First-principles data

Task: estimate the r2SCAN+rVV10 result for rhombohedral KGdS2 (#166).
Answer: in-plane (ab) electron effective mass 0.64 m0 and conduction-band effective mass along c 0.79 m0

Task: estimate the r²SCAN result for trigonal KCrOsO6 (#149).
Answer: in-plane (ab) electron effective mass 7.3 m0 and conduction-band effective mass along c 14 m0

Q: What does r²SCAN give for alpha-lutetium pyrosilicate?
A: The conduction-band effective mass at 6° from the normal to the (001) plane is 0.46 m0, the electron effective mass along a direction 7° from [100] is 0.50 m0 and the m_e* at 10° from b is 0.51 m0.

Task: estimate the r2SCAN+rVV10 result for triclinic C6H3N2SBr (#2).
Answer: electron effective mass at 12° from [1−1−1] 4.6 m0, electron effective mass at 8° from [1−11] 6.4 m0 and electron effective mass at 18° from [110] 13 m0

Task: estimate the r²SCAN result for monoclinic Sr2RhF8 (#12).
Answer: a-axis electron effective mass 32 m0

Q: What does r2SCAN+rVV10 give for Ba6As2PCl3 (C2/m)?
A: The conduction-band effective mass at 2° from the normal to the (001) plane is 0.45 m0 and the m_e* perpendicular to that axis is 0.48 m0.

Task: estimate the r2SCAN+U result for monoclinic NiCo(PO4)2 (#11).
Answer: effective mass of electrons along the crystallographic b axis 0.79 m0 and electron effective mass at 24° from [101] 8.9 m0

Q: What does r2SCAN+U give for CoSn2V3(PO4)6 (P1)?
A: The electron effective mass at 15° from [101] is 18 m0.

Task: estimate the r²SCAN result for monoclinic Sr3Ga2N4 (#15).
Answer: effective mass of electrons along the crystallographic b axis 0.23 m0, m_e* at 27° from c 0.25 m0 and electron effective mass at 2° from [101] 0.31 m0

Task: estimate the r2SCAN+rVV10 result for triclinic CsTiPS5 (#2).
Answer: effective mass of electrons along the crystallographic b axis 1.1 m0

Q: What does r2SCAN+rVV10 give for YAgBr4 (C2/m)?
A: The effective mass of electrons along the crystallographic b axis is 0.41 m0 and the a-axis electron effective mass is 3.6 m0.

Q: What does r2SCAN+rVV10 give for orthorhombic K2TeSe2 (#36)?
A: The a-axis electron effective mass is 0.23 m0, the conduction-band effective mass along c is 0.50 m0 and the effective mass of electrons along the crystallographic b axis is 14 m0.

Q: What does r2SCAN+rVV10 give for triclinic C32H28N4NiO8 (#2)?
A: The electron effective mass along a direction 2° from [100] is 1.1 m0 and the electron effective mass m* along a direction tilted 12° from the reciprocal axis b* is 22 m0.

Task: estimate the r2SCAN+rVV10 result for triclinic C22H28I2N4O2PtS2 (#2).
Answer: electron effective mass at 8° from [1−10] 3.4 m0, electron effective mass at 14° from [110] 13 m0 and conduction-band effective mass at 5° from the normal to the (001) plane 28 m0

Task: estimate the r²SCAN result for monoclinic Li2CdUSe4 (#10).
Answer: effective mass of electrons along the crystallographic b axis 2.6 m0, m_e* at 6° from c 4.9 m0 and electron effective mass at 6° from the normal to the bc plane 16 m0

Task: estimate the r²SCAN result for triclinic SrZnSn(PO4)2 (#2).
Answer: electron effective mass along a direction 5° from [100] 0.88 m0, electron effective mass m* along a direction tilted 12° from the reciprocal axis b* 11 m0 and m_e* at 19° from c 29 m0

Q: What does r2SCAN+rVV10 give for Na(CH4ON2)Cl·H2O (C2)?
A: The electron effective mass at 9° from the normal to the bc plane is 0.56 m0, the effective mass of electrons along the crystallographic b axis is 0.57 m0 and the m_e* at 9° from c is 0.62 m0.

Task: estimate the r2SCAN+rVV10 result for tetragonal Sr2SbH (#129).
Answer: in-plane (ab) electron effective mass 0.62 m0 and conduction-band effective mass along c 0.42 m0

Q: What does r2SCAN+rVV10 give for trigonal RbTlPaBr6 (#163)?
A: The in-plane (ab) electron effective mass is 14 m0 and the conduction-band effective mass along c is 19 m0.

Q: What does r2SCAN+rVV10 give for orthorhombic Cs2CaCl3F (#71)?
A: The a-axis electron effective mass is 0.40 m0, the effective mass of electrons along the crystallographic b axis is 0.44 m0 and the conduction-band effective mass along c is 0.49 m0.

Q: What does r2SCAN+rVV10 give for monoclinic Tl2Sc2US6 (#12)?
A: The effective mass of electrons along the crystallographic b axis is 2.8 m0, the electron effective mass along a direction 2° from [100] is 3.7 m0 and the conduction-band effective mass at 2° from the normal to the (001) plane is 39 m0.

Task: estimate the r²SCAN result for orthorhombic SrMgH4 (#36).
Answer: a-axis electron effective mass 0.73 m0, effective mass of electrons along the crystallographic b axis 0.91 m0 and conduction-band effective mass along c 1.4 m0

Q: What does r2SCAN+U give for monoclinic Ba2Mo3O10 (#12)?
A: The m_e* at 4° from c is 3.0 m0, the effective mass of electrons along the crystallographic b axis is 5.0 m0 and the electron effective mass at 4° from the normal to the bc plane is 12 m0.

Task: estimate the r2SCAN+rVV10 result for KNaBeCl4 (P21/m).
Answer: m_e* at 12° from c 0.41 m0, electron effective mass at 12° from the normal to the bc plane 0.44 m0 and effective mass of electrons along the crystallographic b axis 0.45 m0